When Ga2Al2N3Sb in Pm, #6 (on the lattice of Ga2Al2N3As) is calculated with GGA-PBEsol, the mean distance to the nearest neighbour is 1.995 Å and the mean distance from the Sb site to its 4 nearest neighbours is 2.460 Å.